* RuNiGe₂ (P2₁, monoclinic), (100) surface plane, 14.1 Å film: DFT (PBEsol) work function φ 4.47 eV